First-principles data

a Si dangling bond (backed by three Si) near the interface of SiO2 on Si0.75Ge0.25(001) strained to Si, 0.8 Å into the Si0.75Ge0.25 from interface 2, total charge 0, reaction: Si-H + H′2 → Si-H′ + HH′; r2SCAN + harmonic transition-state theory (remark: one path at one site in one model; only H's modes are counted; no tunnelling; the same calculation in HSE06 missed its lab check); H/D KIE for the forward step at 125 °C: 2.5; H/D KIE for the forward step at 400 °C: 2.2; factor by which the reverse reaction is faster with hydrogen than with deuterium at 125 °C: 2.5; factor by which the reverse reaction is faster with hydrogen than with deuterium at 400 °C: 2.2
trivalent silicon defect bonded to three oxygen atoms near the interface of SiO₂ on the polar faces of 4H-SiC, 4.6 Å into the amorphous SiO2 from interface 1, the Si face, (0001), of 4H-SiC against SiO2, total charge 0, reaction: Si-H + H′2 → Si-H′ + HH′; r2SCAN + harmonic transition-state theory (remark: one path at one site in one model; only H's modes are counted; no tunnelling; the same calculation in HSE06 missed its lab check); H/D KIE for the forward step at 125 °C: 1.6; H/D KIE for the forward step at 400 °C: 1.8; factor by which the reverse reaction is faster with hydrogen than with deuterium at 125 °C: 1.6; factor by which the reverse reaction is faster with hydrogen than with deuterium at 400 °C: 1.8